## a-HfO2 with OH coverage of 6.7 nm⁻², O atom (bonded to C, and to Hf of the surface) of intact adsorbed Co(CO)3(NO), coverage 0.84 per nm²
r2SCAN+rVV10 results
remark: one small patch, and a learned potential made the glass
bond length O-C: 1.14 Å
bond length O-Hf (to the surface): 2.73 Å
height above the adsorbate-free surface's top heavy atom: -1.4 Å